Calculated properties

compound, space group, functional, remark, E_f [eV atom⁻¹]
BaAu2Sn2 intermetallic, No. 11, optB86b-vdW, doubtful: it includes the strain energy of another functional's geometry, -0.64
Sr2ScIn3O8, Cm, BLYP, doubtful: it includes the strain energy of another functional's geometry, -2.33
sodium iridium oxide (Na4IrO4), No. 12, r²SCAN, -, -1.39
YTi2Rh3 intermetallic, No. 123, HSE, -, -0.98
Ba2In3Ge, R-3m, PET-MAD-S 1.6 (machine-learned potential), -, -0.54
W2VSi6, C222, PET-OMat-S (machine-learned potential), -, -0.35
CsRb3Sb2F10, Amm2, r2SCAN+SOC, doubtful: it includes the strain energy of another functional's geometry, -2.82
Al3Sc2Au2Zn intermetallic, No. 115, GGA-PBEsol, -, -0.51
ordered Si0.625Ge0.375, No. 215, PET-OMat-S (machine-learned potential), -, 0.02
Sr2PdPtPb6 intermetallic, No. 38, BEEF-vdW, doubtful: it includes the strain energy of another functional's geometry, -0.31
LaGa4 intermetallic, No. 139, HSE, -, -0.55
barium hexafluorostannate, No. 166, SevenNet-l3i5 (machine-learned potential), -, -3.13